{"compound": "monoclinic Al₂Si₂TeSe", "space_group": "P2/m", "method": "LDA", "remark": "doubtful: it includes the strain energy of another functional's geometry", "enthalpy of mixing ΔH_mix from the R-3m end members AlSiTe and AlSiSe [meV atom⁻¹]": 1.409}